Computed values

Calculations on the Al–Ga complex (Al_Sn–Ga_Sn) in rutile SnO₂ (charge -1, spin 1/2, about Cs symmetry, nucleus: Sn with 6 O at 2.06 to 2.10 Å, 3.69 Å from the atom with the most spin) with DD-PBE0 on HSE06 geometries (remark: the isotropic part lacks core polarization) yield an isotropic ¹¹⁹Sn hyperfine coupling a of 14.8 MHz and an axial ¹¹⁹Sn hyperfine coupling b (A∥ = a + 2b) of -0.44 MHz.